Q: What does r2SCAN+rVV10 give for the reaction Ge-S + H2 → Ge-H + H-S of one molecule with one Ge-S bond in GeS$_{2}$ (amorphous) (at one 2.26 Å bond picked as typical, with the attacked Ge bonded to 4 S, and the leaving S to 2 Ge at an angle of 82° to the bond, with the molecule beside it, before it reacts) (remark: a learned potential made the glass)?
A: The distance from the attacked Ge to the leaving S is 2.26 Å, the distance from the attacked Ge to the molecule's attacking H is 3.61 Å, the distance from the molecule's attacking H to the transferred H is 0.75 Å and the distance from the leaving S to the transferred H is 3.12 Å.